Computed values

| Crystal | Symmetry | Theory | Magnetic moment per atom [μB/atom] |
|---|---|---|---|
| MoRu4Ge3 | #139 | PBEsol | 0.18 |
| Eu2H3F | P-3m1 | M06-SX | 2.33 |